First-principles data

With PBE+rVV10L, we obtain for a neutral Ba vacancy in BaZrO3 in I4/mcm (30-atom cell) (remark: doubtful: the moment doesn't fit the electron count, so bands are partly filled on this k-mesh) a calculated maximum bandgap in the neighbourhood of the Fermi energy of 3.140 eV and a calculated occupied-unoccupied gap of 0.000 eV. When undoped BaZrO3 (cubic perovskite, Pm-3m) is measured, the band gap is 5.3 eV.